Simulation summary

r2SCAN on HSE06 geometries run on monoclinic ZrO2 (P21/c, no. 14), native oxygen interstitial adjacent to silicon replacing zirconium (O_i–Si_Zr), charge -1, spin 1/2, about C1 symmetry, nucleus: Zr with 7 O at 2.08 to 2.21 Å, 3.28 Å from the atom with the most spin (remark: this charge is never the stable one; the isotropic part lacks core polarization; in a test radical the isotropic part was over 25% off the all-electron value) finished: b(⁹¹Zr) (axial hf coupling, A∥ = a + 2b) = -0.78 MHz